DFT results

Crystal & Symmetry & System & Theory & Largest displacement magnitude among host-lattice atoms [Å] \\
\hline
SnSi5C6 & P3m1 & neutral C interstitial, 36-atom cell & DFT (PBE) & 0.750 \\
InGaNAs & R3m & neutral As-on-Ga antisite, 28-atom host supercell & DFT (PBE) & 0.066 \\
In4TeSeS2 & P3m1, no. 156 & neutral interstitial Cu atom (Cu(i)), 32-atom supercell, -1.5% in-plane biaxial strain, (0001)-oriented in the ordered crystal's frame & PBE+D3(BJ) & 0.306 \\
CrF$_3$ & R$\bar{3}$c & neutral H in an interstitial position, 32-atom host supercell & DFT (PBEsol) & 0.280 \\
B11 TiCu & - & neutral Cu vacancy defect, 32-atom host supercell & DFT (PBE) & 0.072 \\
MoP & P3m1 & neutral P self-interstitial, 36-atom host supercell & DFT (PBE) & 0.321 \\
zinc-blende CdSe & - & neutral Cd self-interstitial, 32-atom host supercell & r2SCAN meta-GGA & 0.222 \\
In$_5$AlSb$_6$ & Pm & neutral Li in an interstitial position, 24-atom host supercell & DFT-LDA & 0.077 \\